Simulation summary

crystal	space group	method	remark	energy of mixing from H2P2ZrO6 and H2As2ZrO6 in the P-3 structure [meV/atom]
H2AsPZrO6	P3	HSE06+D3	doubtful	3.884